{"formula": "the reaction CH3OH* → CH3O* + H* on Al-terminated θ-CuAl2(001)", "xc": "harmonic transition-state theory on rev-vdW-DF2", "remark": "this method missed its lab check on barriers", "log10 of the forward rate constant in s⁻¹ (200 °C)": 11.3, "log10 of the forward rate constant in s⁻¹ (300 °C)": 11.6, "log10 of the forward rate constant in s⁻¹ (400 °C)": 11.8, "log10 of the backward rate constant in s⁻¹ (300 °C, per site at unit coverages)": 2.2, "log10 of the reaction probability per collision from the gas (300 °C)": 0.0}
{"formula": "the reaction cyclo[CCHCHCHCHCH]* → cyclo[CCCHCHCHCH]* + H* on Rh(111)", "xc": "harmonic transition-state theory on r2SCAN+rVV10//rev-vdW-DF2", "remark": "the same calculation in rev-vdW-DF2 missed its lab check on barriers; the slab's lower magnetic state isn't used", "log10 of the forward rate constant in s⁻¹ (200 °C)": 2.8, "log10 of the forward rate constant in s⁻¹ (300 °C)": 4.8, "log10 of the forward rate constant in s⁻¹ (400 °C)": 6.2, "log10 of the backward rate constant in s⁻¹ (300 °C, per site at unit coverages)": 7.0}
{"formula": "CCHCHCHC* → CHCHCHC* + C* on N-precovered Ru(0001) (3.9 N/nm²)", "case": "slab area 1.02 × 10⁻¹⁴ cm² per cell", "xc": "harmonic transition-state theory on r2SCAN+rVV10//rev-vdW-DF2", "remark": "the same calculation in rev-vdW-DF2 missed its lab check on clean surfaces' barriers; the layer rearranges into a higher form than its reference, and a lower one may exist; the search may have missed a lower arrangement of the layer", "log10 of the forward rate constant in s⁻¹ (200 °C)": -6.8, "log10 of the forward rate constant in s⁻¹ (300 °C)": -3.4, "log10 of the forward rate constant in s⁻¹ (400 °C)": -0.9, "log10 of the backward rate constant in s⁻¹ (300 °C, per site at unit coverages)": 5.3}
{"formula": "the reaction CHOH* → CH* + OH* on N-terminated ε-TaN(10-11)", "xc": "harmonic transition-state theory on rev-vdW-DF2", "remark": "this method missed its lab check on barriers", "log10 of the forward rate constant in s⁻¹ (200 °C)": 13.0, "log10 of the forward rate constant in s⁻¹ (300 °C)": 13.0, "log10 of the forward rate constant in s⁻¹ (400 °C)": 13.0, "log10 of the backward rate constant in s⁻¹ (300 °C, per site at unit coverages)": -7.6}
{"formula": "the reaction SiI2CH3* → CH3* + SiI2* on Si-terminated hexagonal MoSi2(10-11)", "xc": "harmonic transition-state theory on rev-vdW-DF2", "remark": "this method missed its lab check on barriers; the surface itself rearranges", "log10 of the forward rate constant in s⁻¹ (200 °C)": -5.0, "log10 of the forward rate constant in s⁻¹ (300 °C)": -1.8, "log10 of the forward rate constant in s⁻¹ (400 °C)": 0.5, "log10 of the backward rate constant in s⁻¹ (300 °C, per site at unit coverages)": -5.4}
{"formula": "SiF₂(ads) → SiF(ads) + F(ads) on NiSi(010) (Ni/Si termination, b < a < c)", "xc": "harmonic transition-state theory on r2SCAN+rVV10//rev-vdW-DF2", "remark": "the same calculation in rev-vdW-DF2 missed its lab check on barriers", "log10 of the forward rate constant in s⁻¹ (200 °C)": 9.6, "log10 of the forward rate constant in s⁻¹ (300 °C)": 10.1, "log10 of the forward rate constant in s⁻¹ (400 °C)": 10.4, "log10 of the backward rate constant in s⁻¹ (300 °C, per site at unit coverages)": 6.4, "log10 of the reaction probability per collision from the gas (300 °C)": 0.0}
{"formula": "formation of AlH₂* and N(CH₃)₂* from AlH₂(N(CH₃)₂)* on the (110)-oriented W surface", "xc": "harmonic transition-state theory on optB88-vdW//rev-vdW-DF2", "remark": "the same calculation in rev-vdW-DF2 missed its lab check on barriers", "log10 of the forward rate constant in s⁻¹ (200 °C)": 8.8, "log10 of the forward rate constant in s⁻¹ (300 °C)": 9.6, "log10 of the forward rate constant in s⁻¹ (400 °C)": 10.3, "log10 of the backward rate constant in s⁻¹ (300 °C, per site at unit coverages)": 8.2, "log10 of the reaction probability per collision from the gas (300 °C)": 0.0}
{"formula": "transfer of one hydrogen atom from NH₃* to the surface, leaving NH₂*, on Mo(110) initially covered with 2.3 Cp rings/nm²", "case": "slab area 1.75 × 10⁻¹⁴ cm² per cell", "xc": "harmonic transition-state theory on rev-vdW-DF2", "remark": "this method missed its lab check on clean surfaces' barriers", "log10 of the forward rate constant in s⁻¹ (200 °C)": 7.4, "log10 of the forward rate constant in s⁻¹ (300 °C)": 8.3, "log10 of the forward rate constant in s⁻¹ (400 °C)": 8.9, "log10 of the backward rate constant in s⁻¹ (300 °C, per site at unit coverages)": -0.4}
{"formula": "reaction Ni(iPr-dad)2* → Ni(iPr-dad)* + iPr-dad* on Ni-terminated δ-Ni2Si(100) (axes b < a < c)", "case": "iPr-dad: 1,4-diisopropyl-1,4-diazabutadiene", "xc": "harmonic transition-state theory on optB88-vdW//rev-vdW-DF2", "remark": "the same calculation in rev-vdW-DF2 missed its lab check on barriers", "log10 of the forward rate constant in s⁻¹ (200 °C)": 2.0, "log10 of the forward rate constant in s⁻¹ (300 °C)": 3.9, "log10 of the forward rate constant in s⁻¹ (400 °C)": 5.2, "log10 of the backward rate constant in s⁻¹ (300 °C, per site at unit coverages)": -13.7, "log10 of the reaction probability per collision from the gas (300 °C)": 0.0}
{"formula": "SiHBr₃* → SiBr₃* + H* on the Si-terminated TaSi₂(101̄2) surface", "xc": "harmonic transition-state theory on optB88-vdW//rev-vdW-DF2", "remark": "the same calculation in rev-vdW-DF2 missed its lab check on barriers; the saddle is mainly another motion than the bond's breaking", "log10 of the forward rate constant in s⁻¹ (200 °C)": 11.1, "log10 of the forward rate constant in s⁻¹ (300 °C)": 11.3, "log10 of the forward rate constant in s⁻¹ (400 °C)": 11.4, "log10 of the backward rate constant in s⁻¹ (300 °C, per site at unit coverages)": 3.6, "log10 of the reaction probability per collision from the gas (300 °C)": -0.7}
{"formula": "BHOC(CF₃)(CHC(CF₃)(O))(ads) → BOC(CF₃)(CHC(CF₃)(O))(ads) + H(ads) on Cu(111)", "xc": "harmonic transition-state theory on rev-vdW-DF2", "remark": "this method missed its lab check on barriers", "log10 of the forward rate constant in s⁻¹ (200 °C)": 8.9, "log10 of the forward rate constant in s⁻¹ (300 °C)": 9.9, "log10 of the forward rate constant in s⁻¹ (400 °C)": 10.5, "log10 of the backward rate constant in s⁻¹ (300 °C, per site at unit coverages)": 9.8}
{"formula": "the reaction Ti(NH2)Br3* → Ti(NH)Br3* + H* on N/Ti-terminated TiN(100)", "xc": "harmonic transition-state theory on RPBE//rev-vdW-DF2", "log10 of the forward rate constant in s⁻¹ (200 °C)": -0.7, "log10 of the forward rate constant in s⁻¹ (300 °C)": 1.7, "log10 of the forward rate constant in s⁻¹ (400 °C)": 3.4, "log10 of the backward rate constant in s⁻¹ (300 °C, per site at unit coverages)": 6.6}
{"formula": "the reaction MoF6* + SiI3* → MoF5* + SiFI3* on Si-terminated Mo3Si(110)", "xc": "harmonic transition-state theory on optB88-vdW//rev-vdW-DF2", "remark": "the same calculation in rev-vdW-DF2 missed its lab check on barriers; further bonds break past the saddle", "log10 of the forward rate constant in s⁻¹ (200 °C, per site at unit coverages)": -2.9, "log10 of the forward rate constant in s⁻¹ (300 °C, per site at unit coverages)": -0.3, "log10 of the forward rate constant in s⁻¹ (400 °C, per site at unit coverages)": 1.5, "log10 of the backward rate constant in s⁻¹ (300 °C, per site at unit coverages)": -7.9}
{"formula": "Al(CH₃)F₂* → Al(CH₃)F* + F* on the Al-terminated RuAl(100) surface", "xc": "harmonic transition-state theory on RPBE//rev-vdW-DF2", "log10 of the forward rate constant in s⁻¹ (200 °C)": 3.3, "log10 of the forward rate constant in s⁻¹ (300 °C)": 5.1, "log10 of the forward rate constant in s⁻¹ (400 °C)": 6.4, "log10 of the backward rate constant in s⁻¹ (300 °C, per site at unit coverages)": 9.8, "log10 of the reaction probability per collision from the gas (300 °C)": 0.0}
{"formula": "MoCl₃* → MoCl₂* + Cl* on the Si-terminated Mo₅Si₃(110) surface", "xc": "harmonic transition-state theory on RPBE//rev-vdW-DF2", "log10 of the forward rate constant in s⁻¹ (200 °C)": 5.2, "log10 of the forward rate constant in s⁻¹ (300 °C)": 6.4, "log10 of the forward rate constant in s⁻¹ (400 °C)": 7.3, "log10 of the backward rate constant in s⁻¹ (300 °C, per site at unit coverages)": 6.5}
{"formula": "AlH(CH₃)Br* → AlHBr* + CH₃* on Al-terminated Al₃Ta(110)", "xc": "harmonic transition-state theory on rev-vdW-DF2", "remark": "this method missed its lab check on barriers", "log10 of the forward rate constant in s⁻¹ (200 °C)": 6.2, "log10 of the forward rate constant in s⁻¹ (300 °C)": 7.6, "log10 of the forward rate constant in s⁻¹ (400 °C)": 8.6, "log10 of the backward rate constant in s⁻¹ (300 °C, per site at unit coverages)": 13.1, "log10 of the reaction probability per collision from the gas (300 °C)": 0.0}